| formula | space group | case | functional | result |
|---|---|---|---|---|
| Ta$_2$VO$_3$(AsO$_4$)$_3$ | #13 | - | r2SCAN+D4 | theoretical band gap 2.30 eV |
| CuGa$_3$O$_6$ (copper gallium oxide) | #8 | - | r2SCAN+U | net magnetic moment 0.00 μB/atom |
| ordered BeTe$_{0.25}$Se$_{0.75}$ | #156 | H interstitial (H$_{\mathrm{i}}$) | r2SCAN+rVV10, against HSE06's band edges | formation energy of interstitial H⁺ at the valence-band top 2.41 eV |
| Zr5RuN3 | P4/mmm | (111) surface | r2SCAN | surface energy 1.80 J/m2 |
| LiMgGeSe$_3$ | #162 | - | HSE06 | theoretical least direct gap 2.61 eV; theoretical band gap with spin-orbit coupling 2.56 eV |
| NbFeSi$_2$ (niobium iron silicide) | #55 | (210) facet | r2SCAN | surface energy 2.16 J/m2 |
| Li$_{14}$Pt$_5$B$_{10}$C$_{10}$ | #166 | - | optB88-vdW | formation energy -0.47 eV/atom |
| Rb$_3$TlCu$_2$Nb$_2$O$_2$Te$_6$ | #4 | Sb incorporated on the Te sublattice (Sb$_{\mathrm{Te}}$) | derived from HSE06, and from the study of a defect (r2SCAN, against HSE06's band edges, with one trapped carrier's self-interaction removed) | distance of the dopant's acceptor level from the nearer band edge 0.77 eV |